A Si atom occupying a Zn lattice site in ZnO (zinc oxide) was studied in HSE06 (remark: further charges may be stable), where its (+2/+1) thermodynamic transition level above the valence band edge equals 2.40 eV, its (+2/+1) thermodynamic transition level below the conduction band edge equals 0.13 eV and its donor ionization energy (+1/0) equals 0.03 eV. A N atom occupying an O lattice site in KNa2O(OH) [#107] (site 2a at 0 0 0.36) was studied in r²SCAN with HSE06 band edges, where its acceptor ionization energy (0/−1) equals 1.80 eV and its (0/−1) thermodynamic transition level below the conduction band edge equals 2.05 eV. Li on Cd's site in Mg2HgCdSe4 [I-42m] was studied in HSE06, where its (+1/−1) thermodynamic transition level above the valence band edge equals 0.52 eV and its (+1/−1) thermodynamic transition level below the conduction band edge equals 1.46 eV. Within HSE06, an O atom occupying a F lattice site in tetragonal magnesium fluoride is found to have a (+1/0) thermodynamic transition level above the valence band edge of 1.29 eV, a donor ionization energy (+1/0) of 8.19 eV, an acceptor ionization energy (0/−1) of 5.20 eV and a (0/−1) thermodynamic transition level below the conduction band edge of 4.27 eV.